First-principles data

crystal; symmetry; experiment; method; result
ZnIBr; I212121; -; r²SCAN+rVV10; "calculated density 4.59 g/cm^3; ΔE vs. competing phases 7 meV per atom; cohesive energy per atom 2.37 eV atom⁻¹"
Rb2K5BH4; No. 119; -; PBEsol; "calculated density 1.21 g/cm^3; density of states at the Fermi energy 0.43 per eV per atom"
Na5InS2; No. 129; -; r²SCAN+rVV10; "calculated density 2.58 g/cm^3; ΔE vs. competing phases 58 meV per atom; cohesive energy per atom 2.76 eV atom⁻¹; density of states at the Fermi energy 0.17 per eV per atom"
Cs2TeSe2; Pmmn; -; r²SCAN+rVV10; "calculated density 4.81 g/cm^3; cohesive energy per atom 2.93 eV atom⁻¹"
Pb2GeCl6; No. 19; -; r²SCAN+rVV10; "calculated density 5.07 g/cm^3; ΔE vs. competing phases 20 meV per atom; cohesive energy per atom 3.29 eV atom⁻¹"
CuSn2; No. 140; -; r2SCAN; "calculated density 8.00 g/cm^3; cohesive energy per atom 3.32 eV atom⁻¹; density of states at the Fermi energy 0.381 per eV per atom"
CrSbO4; No. 65; -; r²SCAN+U; "calculated density 6.09 g/cm^3; ΔE vs. competing phases 10 meV per atom"
CuGaCl4; No. 112; -; r²SCAN+D4; "calculated density 3.18 g/cm^3; ΔE vs. competing phases -33 meV per atom"
Ba2Cd2OS3; Pmc21; -; r2SCAN; "calculated density 5.12 g/cm^3; ΔE vs. competing phases 51 meV per atom; cohesive energy per atom 3.96 eV atom⁻¹"
BiI3; No. 44; BiI3 (R-3): density 5.778 g/cm³ (293 K), cohesive energy 1.62 eV per atom (heats of formation); r²SCAN+rVV10; "calculated density 5.69 g/cm^3; cohesive energy per atom 2.18 eV atom⁻¹"
K2Ag2SnSe4; No. 21; K2Ag2SnSe4 (monoclinic): density 4.845 g/cm³ (single crystal, from X-ray cell); r²SCAN+rVV10; "calculated density 4.93 g/cm^3; cohesive energy per atom 3.22 eV atom⁻¹"
Bi2B3N3Te4; No. 150; -; r²SCAN+D4; "calculated density 5.87 g/cm^3; ΔE vs. competing phases 82 meV per atom"
SrZn; No. 62; -; r²SCAN+rVV10; "calculated density 4.12 g/cm^3; cohesive energy per atom 2.00 eV atom⁻¹"
LiCuSn2; No. 164; -; r2SCAN; "calculated density 6.04 g/cm^3; cohesive energy per atom 3.11 eV atom⁻¹; density of states at the Fermi energy 0.313 per eV per atom"
AuCN; No. 183; density 7.2 g/cm³ (hexagonal, 298 K); optB86b-vdW; "calculated density 7.39 g/cm^3; ΔE vs. competing phases 404 meV per atom"
NbSiSb; No. 129; -; vdW-DF-cx; "calculated density 7.44 g/cm^3; ΔE vs. competing phases -31 meV per atom; density of states at the Fermi energy 0.17 per eV per atom"